## Ge4Si3 in R3m, no. 160
DFT (LDA) results
remark: doubtful: it includes the strain energy of another functional's geometry
E_form: 0.0 eV/atom

## Pd4Ni4PtFeMn2 in P1, no. 1
DFT-HSE06 results
E_form: -0.4 eV/atom